Calculated properties

formula & symmetry & system & functional & remark & result \\
\hline
(OH + H)/Si(100)-(2×1) with one pair on every dimer and all pairs oriented alike along the row & - & band of the Si-H stretch of SiH bonded to three Si (one mode per cell) at the reacting site after the step O-H* + HfCl4 → O-HfCl3* + HCl, cell area 1.2 nm² & GGA-PBEsol & the product may have lower forms & vibrational frequency in the harmonic approximation 2112 cm-1 \\
benzene adsorbed on bare Ru(0001) & - & intact molecule, surface coverage 0.99 nm^-2 & r2SCAN+rVV10 & this method missed its lab check & E$_{ad}$ (negative values indicate attraction to the surface) -2.77 eV \\
α-Al2O3 & R-3c & vacancy of O next to a vacancy of O, charge -1, spin 1/2, about Ci symmetry, nucleus: O with 4 Al at 1.86 to 1.96 Å, 3.84 Å from the atom with the most spin, mean of 2 alike & r2SCAN on HSE06 geometries & - & quadrupolar coupling constant χ of oxygen-17 2.30 MHz; Voronoi spin population of the atom 0.008 electrons \\
reaction C2* → 2 C* on Ni/Si-terminated NiSi(010) (axes b < a < c) & - & - & rev-vdW-DF2 & not checked against measurements; the surface itself rearranges & reaction energy with each species adsorbed separately -0.07 eV \\
GeH$_4$ precursor or gas species adsorbed on hydroxylated anatase TiO$_2$(001), terminal OH site density 4.7/nm² & - & intact molecule, surface coverage 0.78 nm^-2 & r2SCAN+rVV10 & the real surface's reconstruction is left out & slab deformation energy 0.00 eV; adsorbate contribution to the deformation energy 0.00 eV; interaction term of the adsorption energy, with adsorbate and surface in their deformed geometries -0.26 eV; E$_{ads}$,nl (nonlocal dispersion part of the adsorption energy) -0.15 eV; adsorption ΔZPE 0.03 eV; highest harmonic vibrational frequency of the adsorbate 2176 cm-1 \\
SiI$_2$OC(CH$_3$)(CHC(CH$_3$)(O))* → acac* + SiI$_2$* on Co/Si-terminated CoSi(100) & - & acac: acetylacetonate & optB88-vdW//rev-vdW-DF2 & the same calculation in rev-vdW-DF2 missed its lab check; an adsorbate has partly split; the barrier may be too low, as DFT didn't follow the whole path & transition-state energy relative to the adsorbed reactant 0.65 eV \\
H2O2 adsorbed on bare amorphous InGaZnO4 & - & coverage 0.86 per nm², intact & RPBE-D3//r2SCAN+rVV10 & not checked against measurements; one small patch, and a learned potential made the glass; at best metastable, as a reacted form is lower in r2SCAN+rVV10 & E$_{ad}$ (negative values indicate attraction to the surface) -1.20 eV \\
amorphous InGaO_x (In/Ga = 1/1) & - & O atom (bonded to 2 In and 1 Ga at 1.84 to 2.10 Å), pristine, quenched model 3 & r2SCAN with semicore states & such values missed their lab check; a learned potential made the glass & electric quadrupole coupling constant C_Q of the O-17 nucleus 5.31 MHz \\
iridium tetrafluoride & Fdd2 & - & optB88-vdW//rev-vdW-DF2 & not checked against measurements; open d shells are described poorly without a U & Gibbs energy of formation, harmonic approximation, 200 °C, F$_2$ pressure 1 bar, from solid Ir -1.192 eV/atom; Gibbs energy of formation, harmonic approximation, 300 °C, F$_2$ pressure 1 bar, from solid Ir -1.128 eV/atom; Gibbs energy of formation, harmonic approximation, 400 °C, F$_2$ pressure 1 bar, from solid Ir -1.065 eV/atom \\
the reaction Ni(CH2CHCH2)(Cp)* → Ni(cyclo[CCHCHCHCH])(CH2CHCH2)* + H* on Ni(111) & - & - & harmonic transition-state theory on optB88-vdW//rev-vdW-DF2 & the same calculation in rev-vdW-DF2 missed its lab check on barriers & log10 of the rate constant of the forward reaction in s⁻¹ at 200 °C 8.3; log10 of the rate constant of the forward reaction in s⁻¹ at 300 °C 9.1; log10 of the rate constant of the forward reaction in s⁻¹ at 400 °C 9.7; log10 of the reverse rate coefficient in s⁻¹ per surface site at 300 °C, for unit coverages of the reacting species -5.6; log10 of the probability of reaction per surface impingement from the gas at 300 °C 0.0 \\
antipolar orthorhombic (Pbca) Hf$_{0.5}$Zr$_{0.5}$O$_2$ doped with 6.25 cat.% Al, charge-compensated by oxygen vacancies on 1.56% of the O sites & - & epitaxially strained to the (001) plane of the polar phase at +2% biaxial strain, in its own lowest-energy orientation, single Hf$_{15}$Zr$_{15}$Al$_2$O$_{63}$ SQS & r2SCAN+rVV10 & not checked against measurements & smallest of the three pseudocubic lattice parameters 4.919 angstrom; pseudocubic lattice parameter b$_{pc}$, with a$_{pc}$ ≤ b$_{pc}$ ≤ c$_{pc}$ 5.119 angstrom; largest of the three pseudocubic cell lengths 5.345 angstrom \\
short-circuited CoAl(110)/ZrO$_2$(001)/CoAl(110) capacitor with a ferroelectric Pca2_1 film & - & 8 cation planes thick, CsCl-type CoAl strained to fit the film, abrupt single-domain model, polarization counted from cubic fluorite, at the interface that the polarization points away from & r2SCAN+rVV10 & not checked against measurements; the electrode is strained by up to 6.5% & areal density of contacts between zirconium in the film and aluminum in the electrode 15.0 per nm²; min. contact length (film Zr to electrode Al) 2.93 angstrom; average Zr(film)–Al(electrode) bond length 3.23 angstrom; areal density of contacts between zirconium in the film and cobalt in the electrode 10.0 per nm²; min. contact length (film Zr to electrode Co) 3.10 angstrom; average Zr(film)–Co(electrode) bond length 3.22 angstrom \\